formula & symmetry & functional & rms displacement along one axis at 0 K (Sr) [Å] & rms displacement along one axis at 0 K (Bi) [Å] & rms displacement along one axis at 0 K (In) [Å] & rms displacement along one axis at 0 K (O) [Å] \\
\hline
InBiSr$_{2}$O$_{6}$ & P2$_{1}$/c, No. 14 & r2SCAN meta-GGA & 0.041 & 0.026 & 0.032 & 0.061 \\